DFT results

r²SCAN-D4//ωB97X-D3(BJ) predicts that the InH + Br⁺ + 2e⁻ channel in the electron ionization of gas-phase InHBr (remark: not checked against measurements) has a thermochemical threshold energy at 0 K of 14.28 eV.
B2GP-PLYP-D3(BJ)//ωB97X-D3(BJ) gives the reaction RuF(CO)(g) + e⁻ → Ru(CO)⁻(g) + F(g) (remark: not checked against measurements; spin-contaminated) a thermochemical threshold energy at 0 K of 3.13 eV.
PBE0-D3(BJ)//ωB97X-D3(BJ) predicts that the gas-phase dissociative ionization e⁻ + SnCl3(NHMe) → SnCl2(NHMe)⁺ + Cl + 2 e⁻ (remark: not checked against measurements) has a thermochemical threshold energy at 0 K of 11.34 eV.
ωB97M-V//ωB97X-D3(BJ) predicts that the gas-phase ion-pair formation e⁻ + MeCp → C6H6⁺ (SMILES CC1=CC=C[C]1) + H⁻ + e⁻ (parent molecule: methylcyclopentadienyl radical) (remark: not checked against measurements; a ground state's spin is unsure) has a thermochemical threshold energy at 0 K of 12.25 eV.
r²SCAN-D4//ωB97X-D3(BJ) gives the gas-phase dissociative electron attachment e⁻ + SiMe2I → SiMe2 + I⁻ (remark: not checked against measurements) a thermochemical threshold energy at 0 K of -0.33 eV.
ωB97M-V//ωB97X-D3(BJ) predicts that the gas-phase dissociative ionization e⁻ + Nb(OMe) → Nb + OCH3⁺ (rearranged) + 2 e⁻ (remark: not checked against measurements) has a thermochemical threshold energy at 0 K of 11.31 eV.
B2GP-PLYP-D3(BJ)//ωB97X-D3(BJ) gives electron-impact ion-pair formation from gas-phase RuBr(CO)$_3$ giving Ru(CO)$_3$⁺ and Br⁻ (remark: not checked against measurements) a thermochemical threshold energy at 0 K of 7.36 eV.
CCSD(T)//ωB97X-D3(BJ) predicts that the gas-phase ion-pair formation e⁻ + cyclohexanone → C6H9O⁺ (SMILES O=C1[CH]CCCC1) (rearranged) + H⁻ + e⁻ (remark: not checked against measurements) has a thermochemical threshold energy at 0 K of 10.70 eV.